Calculated properties

When CdAlSbSe (R3m) is calculated with TASK, the calculated E_g^dir is 1.630 eV.
We ran PBEsol on Y3Sc2GaN6 (P4/mmm) and found that its V/N is 13 Å^3/atom.
We ran PBEsol+SOC on hexagonal Ni3Ge (P63/mmc) ([1-100] axis strained uniaxially by +2.4%) and found that its density of states within about 0.2 eV of the Fermi energy is 0.651 states/eV per atom.
When tetragonal CaTi2Cu3 (P4/mmm) is calculated with LDA, the density of states within about 0.2 eV of the Fermi energy is 1.239 states/eV per atom, the near-E_F spin polarization is 6.17 % and the maximum local spin moment is 0.272 Bohr magnetons.
We ran PBEsol on tetragonal Mn2FeZn (P4/mmm) and found that its a is 3.929 Å, its lattice parameter c is 3.002 Å, its D_calc is 8.283 g/cm³ and its average distance from each atom to its closest neighbor is 2.472 Å.
We ran PBEsol on rhombohedral V3Mo3Si2 (R32) and found that its 300 K lattice-scattering resistivity in the basal plane is 38.60 μΩ·cm, its ρ_ph(300 K) along c is 34.60 μΩ·cm, its electron-phonon coupling parameter is 0.345 and its electronic mean free path at T = 300 K is 5.292 nm.
When γ′-TiNi3 is calculated with HSE06, the density of states within about 0.2 eV of the Fermi energy is 0.256 states/eV per atom, the Fermi velocity averaged over the Fermi surface is 2.924 10⁵ m/s, the isotropic shear modulus μ (Hill approximation) is 105.2 GPa, the VRH-averaged elastic modulus E is 270.8 GPa, the elastic modulus C11 is 316.0 GPa and the elastic modulus C12 is 160.4 GPa.
We ran HSE06 on rhombohedral Mg4SnSe2Te3 (R3m) ((0001) plane strained biaxially by -2%) and found that its calculated E_g^dir is 1.708 eV.
We ran HSE06 on Li2RhSb (F-43m) and found that its bulk elastic modulus is 94 GPa.
We ran LDA on NiZnGa (Imma) and found that its density of states within about 0.2 eV of the Fermi energy is 0.354 states/eV per atom.
When monoclinic K2ThI2Br4 (C2/m) is calculated with rev-vdW-DF2, the formation energy from the elements is -1.9 eV per atom.
We ran r²SCAN on trigonal potassium indium tungstate (P-3m1) (keeping the RbInW2O8 lattice) and found that its lowest zone-center optical phonon frequency (negative if imaginary) is 33.72 cm-1, its ε_∞ (isotropic average) is 2.716, its n_∞ (orientational average) is 1.648 and its linear birefringence (e-ray index minus o-ray index) is -0.034.
When orthorhombic CdMgSTe (Pmm2) ((100) plane strained biaxially by -0.75%) is calculated with PET-OMAD-S+D3(BJ) (machine-learned potential), the V/N is 27 Å^3/atom.
We ran SOGGA11 on tetragonal VNi (P4/mmm) and found that its formation energy from the elements is -0.2 eV per atom.
When orthorhombic In4PSb3 (Amm2) is calculated with PET-OMAD-S (machine-learned potential), the θ_D from the mean sound velocity is 201.9 K.
When MoSi2-type Au2Al (I4/mmm) is calculated with r2SCAN+SOC, the calculated band gap E_g is 0.0 eV. Measurements on Au2Al (phase not stated) find a band gap of 0 eV (metallic, no gap).
We ran r²SCAN on PdNiGa (P4/nmm) and found that its ρ_0λ along c is 10.86 10⁻¹⁶ Ω m².
We ran r²SCAN on cubic FeCo2Zn (Fm-3m) and found that its V/N is 11 Å^3/atom.
When orthorhombic BaCaMg2Au4Sn2 (C222) is calculated with PET-MAD-S 1.6 (machine-learned potential), the V/N is 24 Å^3/atom.
We ran PBEsol on SrYAl4 (F-43m) (-0.5% biaxial strain in the (110) plane) and found that its lowest zone-center optical phonon frequency (negative if imaginary) is 139.5 cm-1.
We ran HSE06 on scheelite-type hafnium germanate ((001) plane strained biaxially by +1.2%) and found that its calculated E_g^dir is 6.131 eV.
When orthorhombic SnSi2O6 (Ima2) is calculated with r²SCAN, the average nearest-neighbor distance around Sn (CN = 4) is 1.930 Å.
We ran SG4 on InGa4P5 (R3m) and found that its V/N is 21 Å^3/atom.
We ran BEEF-vdW on trigonal H2Hg2O3 (P-3m1) and found that its lowest zone-center optical phonon frequency (negative if imaginary) is -146.8 cm-1.